First-principles data

triclinic C26H18Se2 (space group P-1), external pressure of 1 GPa by r2SCAN+D3(BJ) -> lowest optical phonon at the zone centre (negative if imaginary) 35.39 cm⁻¹
monoclinic InIrS4 (space group P2/m) by DFT (PBEsol) -> lowest optical phonon at the zone centre (negative if imaginary) 44.06 cm⁻¹
orthorhombic Si4CSn3 (space group Pmm2) by GFN1-xTB (tight binding) -> lowest optical phonon at the zone centre (negative if imaginary) -59.68 cm⁻¹
monoclinic C5H7N3O3 (space group P21/c), external pressure of 2 GPa by rVV10 -> lowest optical phonon at the zone centre (negative if imaginary) 38.86 cm⁻¹
orthorhombic Al2CoSO8 (space group Cmmm) by SevenNet-l3i5 (machine-learned potential) -> lowest optical phonon at the zone centre (negative if imaginary) -175.4 cm⁻¹
tetragonal Cu5AgW2Ti2 (space group P4mm) by PET-OMat-S (machine-learned potential) -> lowest optical phonon at the zone centre (negative if imaginary) -68.23 cm⁻¹
YCoRuGe2 (space group I-4m2) by MACE-MPA-0 (machine-learned potential) -> lowest optical phonon at the zone centre (negative if imaginary) 74.74 cm⁻¹
rhombohedral PtCoTi2Si2 (space group R3m) by PET-OMat-S (machine-learned potential) -> lowest optical phonon at the zone centre (negative if imaginary) 79.66 cm⁻¹
orthorhombic Au7PtHf (space group Imm2) by SevenNet-0 (machine-learned potential) -> lowest optical phonon at the zone centre (negative if imaginary) 42.41 cm⁻¹
tetragonal Al3Co6MoHf2 (space group P4/mmm) by MACE-MPA-0 (machine-learned potential) (remark: doubtful: it relaxed to a cell whose proportions differ from the given one's by over 8%) -> lowest optical phonon at the zone centre (negative if imaginary) 50.29 cm⁻¹
trigonal Lu2O (space group P-3m1) by DFT (PBEsol) -> lowest optical phonon at the zone centre (negative if imaginary) 84.25 cm⁻¹
PdAuAgSn2 (space group P3m1) by PET-OMat-S (machine-learned potential) -> lowest optical phonon at the zone centre (negative if imaginary) 42.75 cm⁻¹